Task: estimate the r²SCAN+rVV10 result for the reaction N-H* + SiMe3(NEt2) → N-SiMe3* + HNEt2 (first ligand exchange) on β-Si3N4(0001) with 6.0 NH2 and 6.0 NH per nm² (1.50 nm² cell).
Answer: length of the new Si-N bond in the product 1.72 Å

Task: estimate the r²SCAN+rVV10 result for the reaction O-SiH2I* + NH3 → O-SiH2(NH2)* + HI (co-reactant's ligand exchange; following O-H* + SiH2I2 → O-SiH2I* + HI; the grafted Si is bonded to one O of the surface) on α-cristobalite SiO2(101) surface with a single-silanol density of 4.9 nm⁻² (1.63 nm² cell).
Answer: length of the new Si-N bond in the product 1.74 Å and length of the new H-O bond in the product 1.00 Å